Simulation summary

r2SCAN+rVV10 predicts that BaAu2P (I-4m2) has a lightness (L*) of 65, a color coordinate a* of -3, a b* value of -15 and a chroma in the CIE L*a*b* colour space of 15.